Computed values

crystal  symmetry  system  functional  formation energy with Fermi level at valence band top (charge +2) [eV]  formation energy with Fermi level at valence band top (charge +1) [eV]  formation energy with Fermi level at valence band top (charge 0) [eV]  formation energy with Fermi level at valence band top (charge -1) [eV]  formation energy with Fermi level at valence band top (charge -2) [eV]
MgCd₃Te₄  Amm2  antisite tellurium on the cadmium sublattice, site 2a at 0 0 0.5, in the growth that favours it most  r2SCAN+rVV10 with HSE06 band edges  0.83  1.07  1.63  3.01  4.54